* CoIn2Ni (P4/mmm): PET-OMat-S (machine-learned potential) cell volume per atom 15.5 Å³/atom
* chalcopyrite AgInS2: AM05 calculated lowest direct bandgap 0.436 eV; vs lab value: band gap = 1.9 eV (chalcopyrite, direct, at unspecified low temperature, electroreflectance)